First-principles data

CoCu₅ [P4/mmm] (+2.25% uniaxial strain along [001], other dimensions held) was studied in MEAM (force field), where its softest optical mode frequency at q = 0 (negative if unstable) equals 74.78 cm⁻¹.
BaMg₃S₄ [P6₃/mmc] was studied in SevenNet-0 (machine-learned potential), where its softest optical mode frequency at q = 0 (negative if unstable) equals 28.05 cm⁻¹.
magnesium pyrovanadate (Mg₂V₂O₇) [C2/m] was studied in r2SCAN, where its softest optical mode frequency at q = 0 (negative if unstable) equals 74.41 cm⁻¹, its mean high-frequency relative permittivity equals 4.058 and its directionally averaged long-wavelength refractive index equals 2.014.
Within N12, tetragonal yttrium dicarbide (-2% uniaxial strain along [110]) is found to have a softest optical mode frequency at q = 0 (negative if unstable) of 323.9 cm⁻¹.
Within r2SCAN, NaYSSe [R3m] is found to have a softest optical mode frequency at q = 0 (negative if unstable) of 124.0 cm⁻¹.
BaCo₂F₆ [P3̄1m] (+1.6% uniaxial strain along [11-20]) was studied in r2SCAN, where its softest optical mode frequency at q = 0 (negative if unstable) equals 70.19 cm⁻¹.
Within HSE03, ZrNi2Cu3 [P6/mmm] is found to have a softest optical mode frequency at q = 0 (negative if unstable) of 18.12 cm⁻¹.
Within PBEsol, CaBi₂O₆ [P3̄1m] (+1% biaxial strain in the (0001) plane, other dimensions held) is found to have a softest optical mode frequency at q = 0 (negative if unstable) of 73.82 cm⁻¹.
bismuth oxysulphide (Bi₂O₂S) [P3̄m1] (+2% biaxial strain in the (0001) plane) was studied in PBEsol, where its softest optical mode frequency at q = 0 (negative if unstable) equals 67.17 cm⁻¹.
VS₂IBr [P1̄] was studied in MACE-MPA-0+D3(BJ) (machine-learned potential) (remark: doubtful: it relaxed to a cell whose proportions differ from the given one's by over 8%), where its softest optical mode frequency at q = 0 (negative if unstable) equals 59.34 cm⁻¹.
Within PBEsol, HfTaGa [Ima2] is found to have a softest optical mode frequency at q = 0 (negative if unstable) of 77.83 cm⁻¹, an electron-phonon mass enhancement parameter λ of 0.308 and a conduction-electron mean free path at 300 K of 7.109 nm.
CaSnSeO6 [P312] was studied in HSE06, where its softest optical mode frequency at q = 0 (negative if unstable) equals 138.0 cm⁻¹.
1T-niobium(IV) selenide (at 4 GPa) was studied in GFN1-xTB (tight binding), where its softest optical mode frequency at q = 0 (negative if unstable) equals 121.3 cm⁻¹.
Cr4Ru [I4/m] (+2% biaxial strain in the (001) plane, other dimensions held) was studied in r2SCAN, where its softest optical mode frequency at q = 0 (negative if unstable) equals 160.3 cm⁻¹.
Within HSE06, PdCd [Pnma] is found to have a softest optical mode frequency at q = 0 (negative if unstable) of 61.47 cm⁻¹.
Within N12, InGa₅As₃Sb₃ [P3m1] (+1.6% biaxial strain in the (0001) plane) is found to have a softest optical mode frequency at q = 0 (negative if unstable) of 34.53 cm⁻¹.
Within PBEsol, BaNiGe [P4/nmm] is found to have a softest optical mode frequency at q = 0 (negative if unstable) of 49.27 cm⁻¹, a ρ_ab (phonon-limited, 300 K) of 35.55 uOhm cm, an e-ph resistivity at 300 K (I ∥ c) of 136.7 uOhm cm, an electron-phonon mass enhancement parameter λ of 0.422 and a conduction-electron mean free path at 300 K of 4.578 nm.
Within PET-OMAD-S (machine-learned potential), CdCaTe₂ [P4/mmm] is found to have a softest optical mode frequency at q = 0 (negative if unstable) of 23.42 cm⁻¹.
ordered TiTa₀.₅Nb₀.₅N₂ [P3m1] was studied in SevenNet-l3i5 (machine-learned potential), where its softest optical mode frequency at q = 0 (negative if unstable) equals 62.24 cm⁻¹.
Fe₂Cu₃ [I4/mmm] was studied in r2SCAN, where its softest optical mode frequency at q = 0 (negative if unstable) equals 108.7 cm⁻¹.
Nb₄C₂SnS [P6̄m2] was studied in PBEsol, where its softest optical mode frequency at q = 0 (negative if unstable) equals 84.71 cm⁻¹, its ρ_ab (phonon-limited, 300 K) equals 15.79 uOhm cm, its e-ph resistivity at 300 K (I ∥ c) equals 47.76 uOhm cm, its electron-phonon mass enhancement parameter λ equals 0.437 and its conduction-electron mean free path at 300 K equals 6.601 nm.
Within PET-MAD-S 1.6 (machine-learned potential), TiZrSn2Sb2 [P4mm] is found to have a softest optical mode frequency at q = 0 (negative if unstable) of 69.56 cm⁻¹.
MgAu₅As [P4/mmm] was studied in PBEsol, where its softest optical mode frequency at q = 0 (negative if unstable) equals 51.56 cm⁻¹.
CaGa₄P₄S [R3m] was studied in r2SCAN, where its softest optical mode frequency at q = 0 (negative if unstable) equals -29.77 cm⁻¹, its mean high-frequency relative permittivity equals 8.280 and its directionally averaged long-wavelength refractive index equals 2.877.